Simulation summary

Q: What does DFT-r2SCAN give for LaLuCu2O2S2 (space group P4mm, no. 99)?
A: The effective mass of electrons in the (001) plane is 0.31 m0 and the electron effective mass along the c axis is 0.69 m0.

Task: estimate the DFT-r2SCAN result for LiIrAg2H6 (space group P-3m1, no. 164).
Answer: effective mass of electrons in the (001) plane 0.51 m0 and electron effective mass along the c axis 0.55 m0

Q: What does r2SCAN+U give for CsCe2Cl6 (space group P-31m, no. 162)?
A: The effective mass of electrons in the (001) plane is 5.9 m0.

Task: estimate the DFT-r2SCAN result for LiAgPa2S6 (space group R3, no. 146).
Answer: effective mass of electrons in the (001) plane 5.5 m0 and electron effective mass along the c axis 5.5 m0